Computed values

Q: What does rev-vdW-DF2 give for the reaction Hdmap* → dmap* + H* on Al/Ni-terminated NiAl(110) (Hdmap: 1-dimethylamino-2-propanol, dmap: 1-dimethylamino-2-propoxide)?
A: The transition-state O–H bond length for the bond being broken is 1.31 Å, the transition-state imaginary-mode wavenumber with immobile slab atoms, sign dropped is 1050 cm^-1, the transition-state net Bader charge of the adsorbate is -0.57 e and the zero-point vibrational energy correction to the forward reaction barrier is -0.17 eV.

Task: estimate the rev-vdW-DF2 result for the Langmuir–Hinshelwood step acac(a) + CH$_3$CH$_2$OH(a) → Hacac(a) + CH$_3$CH$_2$O(a) over Ni(111) (Hacac: acetylacetone (enol), acac: acetylacetonate).
Answer: transition-state O–H bond length for the bond being broken 1.19 Å, forming O-H bond distance at the TS 1.21 Å, transition-state imaginary-mode wavenumber with immobile slab atoms, sign dropped 469 cm^-1, transition-state net Bader charge of the adsorbate -1.03 e and zero-point vibrational energy correction to the forward reaction barrier -0.12 eV

Task: estimate the rev-vdW-DF2 result for the reaction MoO(OH)Cl2* → MoO2Cl2* + H* on Si-terminated hexagonal MoSi2(10-11).
Answer: transition-state O–H bond length for the bond being broken 1.35 Å, transition-state imaginary-mode wavenumber with immobile slab atoms, sign dropped 1385 cm^-1, transition-state net Bader charge of the adsorbate -2.31 e and zero-point vibrational energy correction to the forward reaction barrier -0.18 eV

Q: What does rev-vdW-DF2 give for *CH$_3$OH → *CH$_3$O + *H on the Al/Rh-terminated RhAl(110) facet?
A: The transition-state O–H bond length for the bond being broken is 1.39 Å, the transition-state imaginary-mode wavenumber with immobile slab atoms, sign dropped is 921 cm^-1, the transition-state net Bader charge of the adsorbate is -0.50 e and the zero-point vibrational energy correction to the forward reaction barrier is -0.20 eV.

Task: estimate the rev-vdW-DF2 result for the reaction CH3C(C)OH* → CH3C(C)O* + H* on Ru(0001).
Answer: transition-state O–H bond length for the bond being broken 1.44 Å, transition-state imaginary-mode wavenumber with immobile slab atoms, sign dropped 1073 cm^-1, transition-state net Bader charge of the adsorbate -0.42 e and zero-point vibrational energy correction to the forward reaction barrier -0.19 eV

Q: What does rev-vdW-DF2 give for the surface reaction MoO(OH)Br$_2$_ads → MoO$_2$Br$_2$_ads + H_ads on single-crystal Mo(110)?
A: The transition-state O–H bond length for the bond being broken is 1.21 Å, the transition-state imaginary-mode wavenumber with immobile slab atoms, sign dropped is 1307 cm^-1, the transition-state net Bader charge of the adsorbate is -2.17 e and the zero-point vibrational energy correction to the forward reaction barrier is -0.18 eV.

Task: estimate the rev-vdW-DF2 result for the surface reaction CH$_3$OH_ads → CH$_3$O_ads + H_ads on Rh(111) with 3.0 × 10¹⁴ cm⁻² of preadsorbed CH$_2$CHCH$_2$ (slab area 1.01 × 10⁻¹⁴ cm² per cell).
Answer: transition-state O–H bond length for the bond being broken 1.51 Å, transition-state imaginary-mode wavenumber with immobile slab atoms, sign dropped 548 cm^-1, transition-state net Bader charge of the adsorbate -0.32 e and zero-point vibrational energy correction to the forward reaction barrier -0.19 eV

Task: estimate the rev-vdW-DF2 result for the surface reaction CH$_3$CH$_2$OH_ads → CH$_3$CH$_2$O_ads + H_ads on single-crystal Ir(111).
Answer: transition-state O–H bond length for the bond being broken 1.45 Å, transition-state imaginary-mode wavenumber with immobile slab atoms, sign dropped 942 cm^-1, transition-state net Bader charge of the adsorbate -0.15 e and zero-point vibrational energy correction to the forward reaction barrier -0.20 eV